Computed values

At the r2SCAN meta-GGA level, a Ga atom (bonded to 4 O; 3.04 Å from the defect) at interstitial H (charge -1; as a hydroxyl; nearest metals Zn at 2.4 Å, Zn at 2.5 Å, Zn at 2.5 Å, Ga at 2.5 Å and Zn at 2.9 Å) in amorphous In-Ga-Zn oxide (In:Ga:Zn = 1:1:2) (remark: not checked against measurements; a learned potential made the glass; it may ionize in a larger cell; metals trap two of the electrons, and in HSE06 such forms are almost never as stable as charge +1; without the cell's charged background, about 0.2 eV higher per unit of positive charge; with the core hole its sign may differ) shows a ΔE_B(Ga 1s, initial state) with respect to the pristine-film Ga average of 0.23 eV and an initial-state contribution to the Ga 1s binding energy shift, referenced to the same atom with no defect present of 0.19 eV.
At the LAK on r2SCAN geometries level, an O atom (bonded to 1 In and 2 Zn; 3.00 Å from the defect) at interstitial H (charge -1; as H on metal; nearest metals Zn at 1.6 Å, In at 2.0 Å, Zn at 2.4 Å, Zn at 2.7 Å and Zn at 3.1 Å) in amorphous In-Zn mixed oxide with a molar In-to-Zn ratio of 1:1 (remark: such values missed their lab check; a learned potential made the glass; usually not the lowest form at this charge; includes a lasting rearrangement of the glass; the sign means little, as η is near 1) shows a ¹⁷O C_Q of 1.49 MHz.
At the RPBE//rev-vdW-DF2 level, the surface reaction PF2_ads → PF_ads + F_ads on CoSi2(110), Co/Si termination (remark: not checked against measurements) shows a reaction energy for separately adsorbed reactants and products of -0.52 eV.
According to r2SCAN meta-GGA, an O atom (bonded to 2 In and 1 Ga; 2.84 Å from the defect) at an O vacancy holding two H (charge +2; as one H on metal and a hydroxyl; the missing O was bonded to 2 Ga and 1 Zn; nearest metals Ga at 1.8 Å, Zn at 1.9 Å, Ga at 2.8 Å, Ga at 3.2 Å and In at 3.5 Å) in amorphous In-Ga-Zn-O (In:Ga:Zn = 10:1:1) (remark: not checked against measurements; a learned potential made the glass; without the cell's charged background, about 0.2 eV higher per unit of positive charge; with the core hole its sign may differ) has a ΔE_B(O 1s, initial state) with respect to the pristine-film O average of 0.35 eV and an initial-state contribution to the O 1s binding energy shift, referenced to the same atom with no defect present of -0.02 eV.
At the harmonic transition-state theory on rev-vdW-DF2 level, the reaction Mo(C6H6)2* → Mo(cyclo[CCHCHCHCHCH])(C6H6)* + H* on Si-terminated Mo3Si(110) (remark: this method missed its lab check on barriers; the barrier may be too low, as DFT didn't follow the whole path) shows a log10 of the fraction of gas-phase collisions with the surface that lead to reaction at 300 °C of -0.9.
At the r2SCAN+rVV10 level, the reaction NH3(g) + Cl* → NH2* + HCl(g) (exchange with a surface group; the molecule's H atom bonds to the surface group's Cl atom, and the rest of the molecule stays on the surface) at a surface Ga atom on otherwise adsorbate-free GaN(11-20) (H on an adjacent N atom, 1.14 nm² surface cell) (remark: its k-points omit Γ, so the gap may be too wide) shows an E_HOMO (slab, vs. vacuum, before reaction) of -6.31 eV, a lowest unoccupied energy level of the starting slab with respect to vacuum of -3.51 eV, a highest occupied orbital energy E_HOMO of the reacted slab (vacuum level at zero, any gaseous product desorbed) of -5.66 eV and an E_LUMO of the reacted slab vs. vacuum (any gas-phase product removed) of -2.97 eV.
At the rev-vdW-DF2 level, CH3N(C)CH2CNC(a) → CH3N(C)CHCNC(a) + H(a) on the Co(0001) facet (remark: this method missed its lab check) shows a forward activation barrier from the adsorbed reactant of 0.78 eV.
According to r2SCAN with a full core hole, an O atom (neighbours Ga at 1.88 Å (which has 4 O), Ga at 1.90 Å (5 O), Ga at 1.91 Å (5 O)) in amorphous In-Ga mixed oxide with a molar In-to-Ga ratio of 1:5 (pristine, quenched model 8, 1 eV broadening, energies calibrated against the measured ZnO peak) (remark: such values missed their lab check; a learned potential made the glass) has an O K-edge absorption onset at a cross section of 0.25 Mb of 533.11 eV, an absorption-weighted mean photon energy ⟨E⟩ at the O K edge from 528 to 548 eV of 538.39 eV, a 1st peak energy in O K-XANES (of 3 peaks) of 535.4 eV, an absorption peak position E_peak at the O K edge (peak 2 of 3) of 538.9 eV and an energy of the 3rd of 3 absorption maxima at the oxygen K edge of 541.1 eV.
According to r2SCAN on HSE06 geometries, substitutional Ag on the Si site (Ag_Si) in 3C-SiC (F-43m) (3C polytype, charge -2, spin 1/2, about C3v symmetry, nucleus: Si with 4 C at 1.87 to 1.89 Å, 4.6 Å from the atom with the most spin, mean of 3 alike) has a spin density integrated over the atom's Voronoi cell of 0.004 electrons.
At the r2SCAN meta-GGA level, an O atom (bonded to 2 Ga and 2 Zn; 2.98 Å from the defect) at an O vacancy (charge +2; the missing O was bonded to 3 Ga; nearest metals Ga at 2.1 Å, Ga at 2.1 Å, Ga at 2.6 Å, Ga at 2.8 Å and Zn at 2.9 Å) in amorphous Ga-Zn mixed oxide with a molar Ga-to-Zn ratio of 2:1 (remark: such values missed their lab check; a learned potential made the glass) shows a ¹⁷O C_Q of 2.34 MHz and an electric field gradient asymmetry parameter of 0.25.
According to r2SCAN meta-GGA, an O atom (bonded to 2 In and 2 Zn; 3.62 Å from the defect) at an O vacancy holding one H (charge -1; as H on metal; the missing O was bonded to 3 In and 2 Zn; nearest metals In at 1.8 Å, Zn at 2.1 Å, In at 2.3 Å, In at 2.8 Å and Zn at 2.9 Å) in amorphous In-Zn oxide (In:Zn = 1:2) (remark: not checked against measurements; a learned potential made the glass; it may ionize in a larger cell; metals trap two of the electrons, and in HSE06 such forms are almost never as stable as charge +1; without the cell's charged background, about 0.2 eV higher per unit of positive charge; with the core hole its sign may differ) has a ΔE_B(O 1s, initial state) with respect to the pristine-film O average of -0.32 eV and an initial-state contribution to the O 1s binding energy shift, referenced to the same atom with no defect present of -0.35 eV.
At the r2SCAN + Kubo-Greenwood on PBEsol geometries level, random substitution of molybdenum by titanium in Mo (Im-3m) (N_defects/N_sites = 25.0/100, static ions, directional average) shows a ρ_0 of 22.2 μΩ-cm and a ratio of residual resistivity ρ_0 to defect content of 0.89 μΩ cm per % of sites.
At the ωB97M-V/SMD//B3LYP-D4 with no outer waters level, the aqueous conversion of [Zr(C5H7O2)2(OH)2] (distorted octahedral, singlet, ligand bound by 4 carbonyl O) to [Zr(C5H7O2)2(OH)2(H2O)] (pentagonal bipyramidal, singlet, ligand bound by 4 carbonyl O) (balanced by liquid water; ligand, in any protonation state: acetylacetonate) (remark: not checked against measurements) shows a standard Gibbs energy change (ΔG°, 25 °C) of 14.3 kJ/mol.
At the r2SCAN meta-GGA level, a complex of interstitial vanadium and Au on a lattice site in Si (spin magnetic moments of 1 and 2 μB in charge states +1 and 0, respectively) (remark: may be a broken-symmetry spin state; such barriers missed their lab check, and real ones can be far lower) shows a non-radiative hole-capture barrier by Marcus theory, starting from charge state 0 of 0.08 eV.
At the LC-ωPBE-D3(BJ)/SMD//B3LYP-D4 level, neutral aqueous hydrolysis of GeH2(SiH3)–SiH3 (a cluster mimicking SiGe) at the Ge–Si bond (microsolvated with 1 extra H2O, in neat H2O, adduct-free direct route) (remark: this method missed its lab check; ωB97M-V's barriers for Ge and SiGe are far above those from measured etch rates) shows a largest free energy barrier at 25 °C measured from the reactants or any preceding minimum of 222.7 kJ/mol and a log10 k (Eyring, per bond, k in s⁻¹, 25 °C, pure water) of -26.2.
At the DD-PBE0 on HSE06 geometries level, substitutional Sb on the La site (Sb_La) in hexagonal La2O3 (P-3m1) (charge -1, spin 1/2, about Cs symmetry, nucleus: La with 7 O at 2.33 to 2.79 Å, 3.93 Å from the atom with the most spin) (remark: this charge is never the stable one) shows a spin density integrated over the atom's Voronoi cell of 0.004 electrons.